Simulation summary

compound	symmetry	case	theory	remark	result
(100) Ga2Rh2Sr surface	P4/nmm	d_slab = 4.3 Å	r2SCAN	doubtful	near-Fermi-level density of states (DOS, window half-width ≈ 0.2 eV) 0.330 states/eV per atom
(110) GaPtV surface	I4mm	d_slab = 9.8 Å	r2SCAN	-	near-Fermi-level density of states (DOS, window half-width ≈ 0.2 eV) 0.677 states/eV per atom
(100) Ag2RhZr surface	I4/mmm	d_slab = 3.8 Å	HSEsol	-	near-Fermi-level density of states (DOS, window half-width ≈ 0.2 eV) 0.511 states/eV per atom
(100) CTa2Zr surface	Cmmm	d_slab = 4.8 Å	HSE06	-	near-Fermi-level density of states (DOS, window half-width ≈ 0.2 eV) 0.412 states/eV per atom
Ti4CuGa5	P4/m	(101) surface, 13.1 Å film	HSEsol	-	near-Fermi-level density of states (DOS, window half-width ≈ 0.2 eV) 0.445 states/eV per atom
(101) CuIr4 surface	I4/m	d_slab = 6.4 Å	vdW-DF-cx	-	near-Fermi-level density of states (DOS, window half-width ≈ 0.2 eV) 1.183 states/eV per atom
(101) AlIn4Ti5 surface	P4/mmm	d_slab = 8.7 Å	HSE06	-	near-Fermi-level density of states (DOS, window half-width ≈ 0.2 eV) 0.533 states/eV per atom
CoLaSb2	P4/nmm	-	HSE03	-	near-Fermi-level density of states (DOS, window half-width ≈ 0.2 eV) 0.312 states/eV per atom; spin polarization near the Fermi level -4.79 %; maximum local spin moment 1.896 μ_B